First-principles data

crystal; symmetry; system; theory; remark; E_form [eV]
Rh4SrP3; P4/mmm; neutral Rh vacancy, pure-element reservoirs, 32-atom supercell; r2SCAN+SOC; doubtful: it includes the strain energy of another functional's geometry; 2.06
BaTeSe; Imm2; neutral Se vacancy (next to 2 Te), pure-element reservoirs, 36-atom supercell; r2SCAN meta-GGA; -; 1.11
InAl2P3; R3; neutral P vacancy (site 3 of 4), 48-atom cell, from the pure elements; r2SCAN+D3(BJ)-ATM; -; 4.26
CoPtZn2; P4/mmm; neutral Zn-on-Co antisite, 32-atom cell, from the pure elements; r2SCAN+rVV10; -; -0.10